transition-state theory on r2SCAN+rVV10 gives MoCl5 adsorbed on a full inhibitor layer of (dimethylamino)trimethylsilane (bound by SiMe3(NMe2) → SiC3H9* + C2H6N*; 1.1 per nm²) on O-precovered Ru(0001) (θ = 0.25 ML, hcp hollows, 2×2 structure) (1.76 nm² cell) (remark: not checked against measurements; the inhibitors move aside, over an unknown barrier; with estimated vibrations) an Arrhenius activation energy of molecular desorption at 400 °C of 4.22 eV, a base-10 logarithm of the Arrhenius A factor for non-dissociative desorption in s⁻¹ at 400 °C of 18.8, a log10 of the rate constant for non-dissociative desorption in s⁻¹ at 250 °C of -21.9, a log10 of the rate constant for non-dissociative desorption in s⁻¹ at 400 °C of -12.9 and a log10 of the rate constant for non-dissociative desorption in s⁻¹ at 550 °C of -7.1.
transition-state theory on rev-vdW-DF2//r2SCAN+rVV10 predicts that triisobutylaluminium adsorbed on a full inhibitor layer of (dimethylamino)trimethylsilane (bound by SiMe3(NMe2) + H* → SiC3H9* + C2H7N; 2.8 per nm²), less one molecule per cell, on a-SiO2 slab with 4.1 surface OH per nm² (1.45 nm² cell) (remark: not checked against measurements; one patch of a glass that a learned potential made; the slab has a lower form; with estimated vibrations) has an Arrhenius activation energy of molecular desorption at 250 °C of 0.84 eV, a log10 of the rate constant for non-dissociative desorption in s⁻¹ at 150 °C of 10.8 and a log10 of the rate constant for non-dissociative desorption in s⁻¹ at 250 °C of 12.8.
transition-state theory on rev-vdW-DF2//r2SCAN+rVV10 predicts that HfCl4 adsorbed on a full inhibitor layer of butylsilane (bound by SiH3(nBu) → SiC4H11* + ½ H2; 4.7 per nm²), less one molecule per cell, on bare tungsten(110) (1.48 nm² cell) (remark: not checked against measurements; the reference layer relaxed to a lower form; with estimated vibrations) has an Arrhenius activation energy of molecular desorption at 250 °C of 0.45 eV, a log10 of the rate constant for non-dissociative desorption in s⁻¹ at 150 °C of 11.1, a log10 of the rate constant for non-dissociative desorption in s⁻¹ at 250 °C of 12.1 and a log10 of the rate constant for non-dissociative desorption in s⁻¹ at 350 °C of 12.8.
transition-state theory on rev-vdW-DF2//r2SCAN+rVV10 gives aniline adsorbed on Cl-terminated monoclinic HfO2(-111) (2.3 terminal and 6.9 bridging Cl nm⁻²) (1.31 nm² cell) (remark: not checked against measurements; includes the strain of a crowded layer) an Arrhenius activation energy of molecular desorption at 250 °C of 0.48 eV, a log10 of the rate constant for non-dissociative desorption in s⁻¹ at 150 °C of 11.4 and a log10 of the rate constant for non-dissociative desorption in s⁻¹ at 250 °C of 12.5.